Simulation summary

Within rev-vdW-DF2, Zn on W's site in free-standing monolayer 2H-WSe2 (remark: such values missed their lab check) is found to have a transition level above valence band (-1/-2) of 1.81 eV, a transition level below conduction band (-1/-2) of -0.22 eV and a transition level relative to the vacuum level (-1/-2) of -3.50 eV. Interstitial N in MgO (Fm-3m) was studied in DD-RSH-CAM (remark: a lower state may be missing; the carriers may be the host's own; a charge may not be stable; the host's gap may be too wide; this method missed its lab check), where its transition level above valence band (+3/+1) equals 2.01 eV and its transition level below conduction band (+3/+1) equals 6.52 eV. Within r2SCAN with HSE06 band edges, copper in an interstitial position in rutile MgF<sub>2</sub> (P4<sub>2</sub>/mnm, tetragonal) (remark: a lower state may be missing; less sure for a partly filled d or f shell; a charge may not be stable; an unsure finite-size correction; the carriers may be the host's own; the host's gap may be too narrow) is found to have a transition level above valence band (+3/+2) of 0.29 eV and a transition level below conduction band (+3/+2) of 9.18 eV. Within HSE06, W on Si's site in free-standing monolayer WSi2N4 (remark: such values missed their lab check) is found to have a transition level above valence band (+1/0) of 0.41 eV, a transition level below conduction band (+1/0) of 2.23 eV, a transition level relative to the vacuum level (+1/0) of -5.07 eV, a transition level above valence band (0/-1) of 2.14 eV, a transition level below conduction band (0/-1) of 0.50 eV and a transition level relative to the vacuum level (0/-1) of -3.35 eV.